Simulation summary

## Ba3Mn2O9Ru (#8)
r²SCAN results
highest spin moment of any atom: 3.550 μ_B